DFT results

Task: estimate the Boltzmann equation in PET-MAD, on a structure that the potential relaxed and DFT didn't result for the cesium cadmium telluride Cs2Cd3Te4 (Ibam) (temperature: 300).
Answer: coherence fraction κ_C/κ_L at 300 K (MLIP, BTE) 22.92 %, relative contribution of four-phonon processes to the scattering of heat-carrying modes at 300 K, from the Boltzmann transport equation with a machine-learned potential 20.0 %, thermal-conductivity-weighted median phonon mean free path at 300 K from the BTE with a machine-learning interatomic potential 9.4 nm, lattice thermal conductivity κ_a at 300 K (Boltzmann transport, ML potential) 0.45 W/m·K, lattice thermal conductivity κ_b at 300 K from BTE calculations with an ML potential 0.46 W/m·K and κ_L,c(300 K) from MLIP + phonon BTE 0.33 W/m·K